Computed values

Crystal  Symmetry  System  Theory  Remark  Result
tetragonal Nb<sub>5</sub>Se<sub>4</sub>  I4/m  Ta-for-Nb substitution (12-fold site), 1-in-15 replacement  optB88-vdW  doubtful: the average over energy may be far from the value at the Fermi level itself, and can even change the other way  average DOS within approximately ±0.4 eV of the Fermi level 0.573 states/eV per atom
monoclinic Ba<sub>2</sub>ZnO<sub>3</sub>  C2/c  As-for-O substitution (site 1 of 4), 1-in-12 replacement  r2SCAN+rVV10  doubtful  total magnetization of the cell 0.500 Bohr magnetons; largest atomic spin magnetic moment 0.180 Bohr magnetons
triclinic Pb<sub>6</sub>SSe<sub>2</sub>Te<sub>3</sub>  P1  neutral F interstitial defect, simulation box of 24 atoms  HSE06  -  theoretical largest E<sub>g</sub> near the Fermi energy 0.789 eV; theoretical HOMO-LUMO energy gap ΔE<sub>HL</sub> 0.000 eV
orthorhombic Cs<sub>2</sub>ZrO<sub>3</sub>  Cmcm  neutral O interstitial, simulation box of 36 atoms  HSE06  -  theoretical largest E<sub>g</sub> near the Fermi energy 5.478 eV; theoretical HOMO-LUMO energy gap ΔE<sub>HL</sub> 5.478 eV
triclinic GaAl<sub>5</sub>N<sub>3</sub>As<sub>3</sub>  P1  neutral missing N atom (site 1 of 3), 24-atom supercell, referenced to the pure elements  SCAN+rVV10  doubtful: it includes the strain energy of another functional's geometry  E<sub>form</sub> 2.90 eV
trigonal Cs<sub>3</sub>F<sub>2</sub>Cl  P-3m1  -  optB88-vdW  -  theoretical minimum direct energy gap 4.807 eV
cubic Pd<sub>3</sub>In  Pm-3m  Cu-for-Pd substitution, 1-in-24 replacement  PBEsol  -  average DOS within approximately ±0.4 eV of the Fermi level 0.705 states/eV per atom
Ni3Ge  Pmmn  -  r2SCAN  -  cell length a 4.065 Å; unit-cell edge length b 5.072 Å; c-axis lattice parameter 4.278 Å; calculated density 9.366 g cm⁻³; mean nearest-neighbor separation 2.465 Å; shortest interatomic distance 2.464 Å
monoclinic AuHgS  C2/m  -  HSE06  -  theoretical band-gap energy 1.54 eV
trigonal TiSnS<sub>2</sub>Se<sub>2</sub>  P-3m1  Nb-for-Ti substitution, 1-in-4 replacement  PBEsol+SOC  doubtful: the moment doesn't fit the electron count, so bands are partly filled on this k-mesh  total magnetization of the cell 0.775 Bohr magnetons; largest atomic spin magnetic moment 0.306 Bohr magnetons; largest orbital moment magnitude on any atom 0.005 Bohr magnetons
HP-Bi<sub>2</sub>O<sub>3</sub>  -  Pd-for-Bi substitution (5-fold site), 6.25% Pd doping  r2SCAN  -  cell length a 7.727 Å; c-axis lattice parameter 6.083 Å; mean dopant–neighbour distance over the 5 closest atoms 2.079 Å; ΔV<sub>atom</sub>/V<sub>atom</sub> -0.692 %
tetragonal SrAuAs  I4<sub>1</sub>md  (110) surface, film thickness 6.2 Å  r2SCAN  -  VBM depth below vacuum 3.73 eV
hexagonal Sc<sub>6</sub>FeTe<sub>2</sub>  P-62m  -  PBEsol  -  average DOS within approximately ±0.4 eV of the Fermi level 1.025 states/eV per atom
cubic AlVO<sub>4</sub>  Fd-3m  -  PBEsol  -  CBM effective mass 2.73 m_0
trigonal TaW<sub>3</sub>Se<sub>5</sub>Te<sub>3</sub>  P3m1  neutral Se interstitial, 48-atom supercell, referenced to the pure elements  MACE-MPA-0 (machine-learned potential)  doubtful: it includes the strain energy of another functional's geometry  E<sub>form</sub> 2.40 eV
rhombohedral Y<sub>4</sub>RuCu<sub>2</sub>Zn  R-3m  (11-20) surface, film thickness 4.9 Å  r2SCAN  -  E<sub>surf</sub> 1.10 J m-2
Hf2Pt12AlGa  I4/mmm  -  r2SCAN+SOC  -  average volume per atom 15.4 Å3/atom
TaNb5W4Mo4  Amm2  -  HISS  doubtful: it includes the strain energy of another functional's geometry  mixing enthalpy with respect to Fmmm Ta<sub>3</sub>W<sub>2</sub>Mo<sub>2</sub> and Fmmm Nb<sub>3</sub>W<sub>2</sub>Mo<sub>2</sub> 0.481 meV per atom
orthorhombic Rb<sub>2</sub>TiF<sub>5</sub>  Immm  (010) surface, film thickness 6.3 Å  HSE06  -  theoretical band-gap energy 1.68 eV
tetragonal BeZn<sub>4</sub>S<sub>5</sub>  I-4m2  (100) surface, film thickness 7.4 Å  PET-OMAD-S (machine-learned potential)  -  E<sub>surf</sub> 0.52 J m-2
hexagonal Ti<sub>4</sub>AuC<sub>2</sub>Sb  P-6m2  -  PET-OMat-S (machine-learned potential)  -  frequency of the lowest Γ-point optical mode (negative values denote imaginary frequencies) 65.17 cm-1
tetragonal Mo<sub>3</sub>B<sub>2</sub>  P4/mbm  Zn-for-Mo substitution (6-fold site), 1-in-18 replacement  r2SCAN  -  cell length a 5.998 Å; c-axis lattice parameter 3.154 Å; mean dopant–neighbour distance over the 6 closest atoms 2.394 Å; ΔV<sub>atom</sub>/V<sub>atom</sub> -0.157 %
famatinite (Cu<sub>3</sub>SbS<sub>4</sub>)  -  Ti-for-Sb substitution, 1-in-4 replacement  LDA  -  average DOS within approximately ±0.4 eV of the Fermi level 0.405 states/eV per atom
hexagonal Pd<sub>6</sub>SnTe<sub>2</sub>  P-62m  (10-10) surface, film thickness 12.9 Å  r2SCAN  -  vacuum work function 4.54 eV